First-principles data

BiSnBa2O6 (space group #225) | vdW-DF-cx | density of states N(E) averaged over approximately EF ± 0.2 eV: 0.116 states/eV per atom
WScB2 (space group #38) | N12 | density of states N(E) averaged over approximately EF ± 0.2 eV: 0.351 states/eV per atom | average electron speed at the Fermi level: 4.700 10⁵ m/s
Mo3Nb2 (space group #166) | r²SCAN+SOC | density of states N(E) averaged over approximately EF ± 0.2 eV: 0.523 states/eV per atom
Al6CuTi (space group #225) | r2SCAN | density of states N(E) averaged over approximately EF ± 0.2 eV: 0.324 states/eV per atom
ordered Hf0.5Zr0.5Ag (space group #99) | r2SCAN | density of states N(E) averaged over approximately EF ± 0.2 eV: 0.529 states/eV per atom | average electron speed at the Fermi level: 4.725 10⁵ m/s
Ti5Cr (space group P4/mmm) | HSE06 | density of states N(E) averaged over approximately EF ± 0.2 eV: 1.052 states/eV per atom
ordered Ti0.5Zr0.5B (space group #38), in the unit cell of TiTaB2 | OFR2 | density of states N(E) averaged over approximately EF ± 0.2 eV: 0.639 states/eV per atom | average electron speed at the Fermi level: 3.395 10⁵ m/s
RbNaHgF6 (space group P312), on the lattice of CsNaHgF6 | r2SCAN | density of states N(E) averaged over approximately EF ± 0.2 eV: 1.233 states/eV per atom
CdPtW (space group #129), -1.5% isotropic strain within the (001) plane | PBEsol | density of states N(E) averaged over approximately EF ± 0.2 eV: 0.415 states/eV per atom | E_strain: 9.670 meV atom⁻¹ | average in-plane stress (tensile positive): -6.245 GPa
GaAuSrBa (space group #160), in the unit cell of BaSrIrGa | HSE06 | density of states N(E) averaged over approximately EF ± 0.2 eV: 0.764 states/eV per atom | average electron speed at the Fermi level: 3.332 10⁵ m/s
NiAg2In (space group I4/mmm) | PBEsol | density of states N(E) averaged over approximately EF ± 0.2 eV: 0.440 states/eV per atom
VYB4 (space group #191) | PBEsol | density of states N(E) averaged over approximately EF ± 0.2 eV: 0.205 states/eV per atom | isotropic shear modulus μ (Hill approximation): 221.7 GPa | VRH Young's modulus: 500.3 GPa | elastic stiffness c11: 543.7 GPa | elastic stiffness c12: 48.53 GPa | elastic stiffness c13: 104.0 GPa
CrB-type NbB (space group #63) | PBEsol | density of states N(E) averaged over approximately EF ± 0.2 eV: 0.240 states/eV per atom | average electron speed at the Fermi level: 5.951 10⁵ m/s | direction-averaged Drude plasma frequency: 4.917 eV | mean ρ0 × λ over crystal directions: 13.70 10⁻¹⁶ Ω m²
NbAg2Cu (space group P4/mmm), on the lattice of NbRu2Cu | HISS | density of states N(E) averaged over approximately EF ± 0.2 eV: 0.368 states/eV per atom | spin polarisation near the Fermi level: -45.93 % | max. atomic spin moment ms: 1.909 μ_B
AgMgSr4 (space group #123), in the unit cell of Ca4MgAg | PBEsol | density of states N(E) averaged over approximately EF ± 0.2 eV: 0.895 states/eV per atom | direction-averaged Drude plasma frequency: 3.569 eV | in-plane Drude plasma frequency: 3.670 eV | ωp ∥ c: 3.358 eV | mean ρ0 × λ over crystal directions: 16.47 10⁻¹⁶ Ω m² | in-plane ρ0 × λ (⊥ c): 15.21 10⁻¹⁶ Ω m²
SnNi3 (space group #194), uniaxial strain ε = -2.4% along [1-100] | vdW-DF-cx | density of states N(E) averaged over approximately EF ± 0.2 eV: 0.585 states/eV per atom